Computed values

DFT-r2SCAN predicts that calcium- and titanium-codoped wurtzite AlN, with 4.17% and 4.17% of cation sites occupied, respectively (fully relaxed, single Al44Ca2Ti2N48 SQS, single domain) (remark: the same calculation in r2SCAN+rVV10 missed its lab check) has a piezoelectric modulus d33 of 6.4 pm/V, a piezoelectric modulus d31 of -2.5 pm/V, a piezoelectric modulus d15 of -2.6 pm/V and a d33,f of a substrate-clamped film along the c axis of 4.69 pm/V. harmonic transition-state theory on RPBE//rev-vdW-DF2 predicts that the elementary step P2* → 2 P* on IrAl(110) with mixed Al/Ir termination (remark: no saddle, and the path may rise further) has a lg(k_rev/s⁻¹) at 300 °C, site-normalised, unit coverages of 10.9. DFT-PBEsol gives the band of the symmetric N-H stretch of weakly hydrogen-bonded NH2 bonded to Si (2 modes per cell) at the reacting site before the step N-H* + SiMe2(NMe2)2 → N-SiMe(NMe2)2* + CH4 on β-Si3N4(0001) with 6.0 NH2 and 6.0 NH per nm² (1.5 nm² cell) (remark: not checked against measurements; rough, from few k-points) an in-plane infrared intensity I_x + I_y per cell of 490 km/mol. PBE0-D3(BJ)/SMD//B3LYP-D4 gives the aqueous cleavage of the Si-C bond of SiF3-CH2SiH3 (a cluster model of SiC or SiCO) by water (3 further explicit waters, in pure water, associative path) (remark: this method missed its lab check) a complexation free energy at 25 °C (reactant complex minus separated reactants) of 19.5 kJ mol⁻¹, a relative Gibbs energy of TS1 (Si-O formation, 25 °C, separated reactants taken as zero) of 35.9 kJ mol⁻¹, a G(first intermediate, adduct) − G(separated reactants) at 25 °C of 23.1 kJ mol⁻¹, a Gibbs free energy of the second transition state (H transfer) relative to the separated reactants at 25 °C of 26.2 kJ mol⁻¹, a Gibbs free energy of the second intermediate (adduct) relative to the separated reactants at 25 °C of 21.9 kJ mol⁻¹ and a Gibbs energy of the third transition state relative to the separated reactants (Si-C breaks and H transfer, 25 °C) of 146.0 kJ/mol. DD-PBE0 predicts that a-Ga-Zn-O (Ga:Zn = 1:2) containing an F_i defect (site where it relaxes to a fluoride ion in the -1 charge state, d(F–Zn) = 2.04, 2.11, 2.15 Å, E_F = E_C, μ_F = ½E(F2)) (remark: a learned potential made the glass; not checked against measurements; one site in one model) has an E_f (q = -1) of -4.14 eV. PBE0-D3(BJ) predicts that the gas-phase reaction GaI3 + H2O → GaI2(OH) + HI (remark: not checked against measurements) has an enthalpy change of the reaction at 298 K of 75.5 kJ mol⁻¹ and a reaction entropy ΔS_r (298 K, 1 bar) of 13 J/(mol K). scalar-relativistic LDA gives an isolated pair of neutral Sr and Rh atoms (lowest electronic state found, relative to the separate atoms) (remark: not checked against measurements) a potential energy of interaction with the atoms 0.7 Å apart of 833.7 eV, a potential energy of interaction with the atoms 0.8 Å apart of 507.1 eV, a potential energy of interaction with the atoms 0.9 Å apart of 304.7 eV, a potential energy of interaction with the atoms 1 Å apart of 183.0 eV, a potential energy of interaction with the atoms 1.1 Å apart of 110.6 eV and a potential energy of interaction with the atoms 1.2 Å apart of 66.79 eV. LAK + Boltzmann transport with a constant mean free path gives hexagonal Ag3Al2La (P6/mmm) (cell and coordinates from the r²SCAN meta-GGA) (remark: not checked against measurements) a transverse orbital magnetoresistance ratio averaged over three axes for field times mean free path of 100 T nm of 2.1 %, a transverse orbital magnetoresistance ratio averaged over three axes for field times mean free path of 1000 T nm of 53 %, a three-axis-averaged longitudinal orbital magnetoresistance at Bλ = 100 T·nm of 1.0 % and a three-axis-averaged longitudinal orbital magnetoresistance at Bλ = 1000 T·nm of 19 %.